Computed values

TM predicts that Cu5Hg2Al [I4/mmm] (remark: doubtful: the cell isn't fully relaxed) has a volume of 14 Å³/atom.

GGA-PBEsol gives NbRhCoCu [F-43m] a volume of 13 Å³/atom.

GGA-PBEsol predicts that Ru3Co2Si5 [R-3m] has a volume of 12 Å³/atom.

BEEF-vdW predicts that CdSiAsN [I212121] has a volume of 19 Å³/atom.